Calculations on the reaction SiH$_2$Cl$_2$* → SiHCl$_2$* + H* on Ru/Si-terminated CsCl-type RuSi(110) precovered with 12.3 O per nm² (0.97 nm² cell) with rev-vdW-DF2 (remark: this method missed its lab check on clean surfaces' barriers; the surface itself rearranges; the layer rearranges into a lower form than its reference; an adsorbed state may be short-lived; the layer has a lower arrangement that the search missed; the search may have missed a lower arrangement of the layer; may include a further rebuilding of the surface; no saddle, and the path may rise further) yield a highest energy on the proposed pathway, referenced to products adsorbed on separate slabs of 0.33 eV. With optB88-vdW//rev-vdW-DF2, we obtain for the reaction Si3H8* → SiH3SiH2* + SiH3* on Ni/Si-terminated NiSi(111) precovered with 1.9 Me-amd per nm² (1.54 nm² cell, Me-amd: N,N'-dimethylacetamidinate) (remark: the same calculation in rev-vdW-DF2 missed its lab check on clean surfaces' barriers; the layer rearranges into a higher form than its reference, and a lower one may exist; the search may have missed a lower arrangement of the layer; the barrier may be far too high, as the top wasn't joined to the reactant; no saddle, as the path falls straight to the products) a highest energy on the proposed pathway, referenced to products adsorbed on separate slabs of 1.78 eV and an E$_{max}$ of the proposed path vs. gas-phase reactant of -0.11 eV.